crystal; space group; system; theory; result
As3PS4Y8; R-3m; As(S)× (site 2 of 2), periodic cell with 32 atoms; DFT-HSE06; electronic density of states near the Fermi level (within about 0.4 eV) 0.261 states/eV per atom
Mg2O5Te; C2/c; -; MACE-MPA-0 (machine-learned potential); ΔEf -2.1 eV atom⁻¹
ordered Ge0.2Si0.8O2; Cm; F(O) (site 3 of 7), substitution level 1/20; SevenNet-0+D3(BJ) (machine-learned potential); substitution energy E_sub 1.7 eV
GeHfTe; -; (100) thin film, t ≈ 10 Å, outermost Ge atoms replaced with Sn; HSEsol+SOC; calculated VBM–CBM gap 0.0 eV